DFT results

Within MS1, PbMg2F6 in P-31m, #162 (remark: doubtful) is found to have an electron band mass of 0.71 m_0.
BiCuCa in F-43m, #216 was studied in PBEsol+D3(BJ) (remark: doubtful: it includes the strain energy of another functional's geometry), where its ΔHf equals -0.50 eV/atom.
Mg2Ca6O(111) surface in Fm-3m, #225 (film 17.5 angstroms in thickness) was studied in HISS, where its E_vac − EF equals 3.42 eV.
Within DFT (LDA), the (100) surface of Mg2InBi in Pmmn (13.3 Å film) (remark: doubtful: the cells may differ in a second way, such as a distortion that only some of them made, so their differences needn't come from the stated change) is found to have an E_vac − EF of 4.17 eV.
A (100) film of RuWV (≈8-Å-thick layer) was studied in vdW-DF3-opt2, where its E_vac − EF equals 4.27 eV.
Within DFT (r2SCAN), Li_Zn (site 1 of 2) in Zn2HgMgTe4 in I-4, #82 (1 of 8 replaced) (remark: doubtful) is found to have a substitution energy E_sub of -0.05 eV.
Within hybrid DFT (HSE06), Sn3AuNi(100) surface in P21/c, #14 (film 13.1 angstroms in thickness) is found to have an E_vac − EF of 4.48 eV.
Y2CaTe3(11-20) surface in P-3m1, #164 (film 10.9 angstroms in thickness) was studied in vdW-DF2 (remark: doubtful: it includes the strain energy of another functional's geometry), where its E_surf equals 0.65 J/m2.